Simulation summary

Task: estimate the DFT-r2SCAN result for a (110)-oriented orthorhombic ZnMo<sub>2</sub>O<sub>4</sub> surface (No. 46).
Answer: adsorption energy of intact NH<sub>3</sub> (r²SCAN) -1.59 eV

Q: What does DFT-r2SCAN give for the (110) surface of ZrZn (Pm-3m)?
A: The adsorption energy of intact NH<sub>3</sub> (r²SCAN) is -1.14 eV.

Q: What does DFT-r2SCAN give for the (10-10) surface of ThHg3 (P63/mmc)?
A: The adsorption energy of intact NH<sub>3</sub> (r²SCAN) is -0.84 eV.

Task: estimate the DFT-r2SCAN result for the (121) surface of Ce3Ag4Sn4 (Immm).
Answer: adsorption energy of intact NH<sub>3</sub> (r²SCAN) -1.05 eV

Task: estimate the DFT-r2SCAN result for a (112)-oriented tetragonal PrMg<sub>6</sub>Si<sub>2</sub> surface (No. 123).
Answer: adsorption energy of intact NH<sub>3</sub> (r²SCAN) -0.91 eV

Q: What does DFT-r2SCAN give for a (510)-oriented monoclinic TiTa<sub>2</sub>Nb<sub>2</sub> surface (No. 12)?
A: The adsorption energy of intact NH<sub>3</sub> (r²SCAN) is -1.04 eV.

Task: estimate the DFT-r2SCAN result for a (010)-oriented monoclinic MnFeSi<sub>2</sub> surface (No. 4).
Answer: adsorption energy of intact NH<sub>3</sub> (r²SCAN) -1.01 eV

Task: estimate the DFT-r2SCAN result for a (130)-oriented orthorhombic Ta<sub>3</sub>SnC surface (No. 63).
Answer: adsorption energy of intact NH<sub>3</sub> (r²SCAN) -1.14 eV